{"compound": "MgO₆Ta₂", "space_group": "C2/m", "method": "DFT-r2SCAN", "G_Hill [GPa]": 52.21, "VRH-averaged elastic modulus E [GPa]": 137.4, "Poisson's ratio (Voigt–Reuss–Hill average)": 0.316, "longitudinal wave velocity of the polycrystalline aggregate [km s⁻¹]": 5.191, "vt (polycrystal) [km s⁻¹]": 2.695, "elastic Debye temperature θD [K]": 388.2}
{"compound": "ScPd3Au3", "space_group": "R-3", "method": "PET-MAD-S 1.6 (machine-learned potential)", "G_Hill [GPa]": 37.21, "VRH-averaged elastic modulus E [GPa]": 101.8, "C11 [GPa]": 191.7, "C12 [GPa]": 106.1, "C13 [GPa]": 90.65, "C33 [GPa]": 193.2}
{"compound": "Cd₆S₂Se₃Te", "space_group": "P31m", "method": "Stillinger-Weber (force field)", "G_Hill [GPa]": 31.79, "VRH-averaged elastic modulus E [GPa]": 79.70, "C11 [GPa]": 98.20, "C12 [GPa]": 34.01, "C13 [GPa]": 29.63, "C33 [GPa]": 102.1}
{"compound": "BaO₈SrW₂", "space_group": "I-4", "method": "WC", "G_Hill [GPa]": 28.55, "VRH-averaged elastic modulus E [GPa]": 75.11, "Γ-point frequency of the computational cell's topmost phonon branch [cm-1]": 920.7, "Poisson's ratio (Voigt–Reuss–Hill average)": 0.315, "longitudinal wave velocity of the polycrystalline aggregate [km s⁻¹]": 4.062, "vt (polycrystal) [km s⁻¹]": 2.109}
{"compound": "BC₅Si₄Ti₁₀", "space_group": "P2/m", "method": "PET-MAD-S 1.6 (machine-learned potential)", "G_Hill [GPa]": 115.3, "VRH-averaged elastic modulus E [GPa]": 279.7, "Γ-point frequency of the computational cell's topmost phonon branch [cm-1]": 711.1, "mixing energy relative to Ti₅C₃Si₂ and Ti₅B₃Si₂ in the R-3m structure [meV atom⁻¹]": -4.937, "Poisson's ratio (Voigt–Reuss–Hill average)": 0.212, "longitudinal wave velocity of the polycrystalline aggregate [km s⁻¹]": 8.508}
{"compound": "As₄HgMgSi₂", "space_group": "Ama2", "method": "SevenNet-0 (machine-learned potential)", "G_Hill [GPa]": 12.40, "VRH-averaged elastic modulus E [GPa]": 34.47, "Poisson's ratio (Voigt–Reuss–Hill average)": 0.390, "longitudinal wave velocity of the polycrystalline aggregate [km s⁻¹]": 3.789, "vt (polycrystal) [km s⁻¹]": 1.609, "elastic Debye temperature θD [K]": 184.8}
{"compound": "Cd₅S₄SeTeZn", "space_group": "Pm", "method": "Stillinger-Weber (force field)", "G_Hill [GPa]": 35.19, "VRH-averaged elastic modulus E [GPa]": 88.52, "Γ-point frequency of the computational cell's topmost phonon branch [cm-1]": 417.7, "mixing energy relative to Cd₅ZnS₄Se₂ and Cd₅ZnS₄Te₂ in the Pmm2 structure [meV atom⁻¹]": 1.712, "Poisson's ratio (Voigt–Reuss–Hill average)": 0.258, "longitudinal wave velocity of the polycrystalline aggregate [km s⁻¹]": 4.571}
{"compound": "TlMnAsI6", "space_group": "P312", "method": "PET-OMat-S (machine-learned potential)", "G_Hill [GPa]": 5.86, "VRH-averaged elastic modulus E [GPa]": 15.23, "C11 [GPa]": 27.63, "C12 [GPa]": 11.88, "C13 [GPa]": 8.54, "C33 [GPa]": 12.50}
{"compound": "GaGeInTe₃", "space_group": "P3m1", "method": "MACE-MPA-0 (machine-learned potential)", "G_Hill [GPa]": 20.30, "VRH-averaged elastic modulus E [GPa]": 52.51, "C11 [GPa]": 68.69, "C12 [GPa]": 26.14, "C13 [GPa]": 31.89, "C33 [GPa]": 63.91}
{"compound": "Hf₂InPt₂Sb", "space_group": "I-42d", "method": "DFT-PBEsol", "G_Hill [GPa]": 66.90, "VRH-averaged elastic modulus E [GPa]": 175.0, "C11 [GPa]": 227.0, "C12 [GPa]": 114.2, "C13 [GPa]": 114.1, "C33 [GPa]": 224.7}
{"compound": "SSb₂SeTe", "space_group": "C2/m", "method": "MACE-MPA-0+D3(BJ) (machine-learned potential)", "G_Hill [GPa]": 13.44, "VRH-averaged elastic modulus E [GPa]": 34.75, "Poisson's ratio (Voigt–Reuss–Hill average)": 0.293}
{"compound": "B₅CMo₄Sc₄", "space_group": "P1", "method": "PET-OMAD-S (machine-learned potential)", "G_Hill [GPa]": 81.97, "VRH-averaged elastic modulus E [GPa]": 203.3, "Γ-point frequency of the computational cell's topmost phonon branch [cm-1]": 654.2, "mixing energy relative to Sc₂Mo₂C₃ and Sc₂Mo₂B₃ in the C2/m structure [meV atom⁻¹]": 10.63, "Poisson's ratio (Voigt–Reuss–Hill average)": 0.240, "longitudinal wave velocity of the polycrystalline aggregate [km s⁻¹]": 6.628}
{"compound": "AlPd₈", "space_group": "I4/mmm", "method": "MACE-MPA-0 (machine-learned potential)", "G_Hill [GPa]": 45.70, "VRH-averaged elastic modulus E [GPa]": 124.6, "C11 [GPa]": 236.4, "C12 [GPa]": 88.35, "C13 [GPa]": 136.8, "C33 [GPa]": 174.3}
{"compound": "Co₁₂MoTaTi₂", "space_group": "Fmm2", "method": "EAM (force field)", "G_Hill [GPa]": 44.72, "VRH-averaged elastic modulus E [GPa]": 123.3, "Γ-point frequency of the computational cell's topmost phonon branch [cm-1]": 320.1, "mixing energy relative to TiMoCo₆ and TiTaCo₆ in the Pmm2 structure [meV atom⁻¹]": -0.998, "Poisson's ratio (Voigt–Reuss–Hill average)": 0.379, "longitudinal wave velocity of the polycrystalline aggregate [km s⁻¹]": 5.038}
{"compound": "BaCaPbSe₄Sr", "space_group": "P2/m", "method": "MACE-MPA-0 (machine-learned potential)", "G_Hill [GPa]": 25.47, "VRH-averaged elastic modulus E [GPa]": 63.46, "Γ-point frequency of the computational cell's topmost phonon branch [cm-1]": 169.7, "mixing energy relative to Sr₂CaPbSe₄ and Ba₂CaPbSe₄ in the P2/m structure [meV atom⁻¹]": 16.87, "Poisson's ratio (Voigt–Reuss–Hill average)": 0.246, "longitudinal wave velocity of the polycrystalline aggregate [km s⁻¹]": 3.814}
{"compound": "Ag₃Ca₄PdZn₂", "space_group": "C2", "method": "PET-OMat-S (machine-learned potential)", "G_Hill [GPa]": 17.34, "VRH-averaged elastic modulus E [GPa]": 46.15, "Γ-point frequency of the computational cell's topmost phonon branch [cm-1]": 183.7, "mixing energy relative to Ca₂Pd₂Zn and Ca₂Ag₂Zn in the Immm structure [meV atom⁻¹]": 0.515, "Poisson's ratio (Voigt–Reuss–Hill average)": 0.331, "longitudinal wave velocity of the polycrystalline aggregate [km s⁻¹]": 3.684}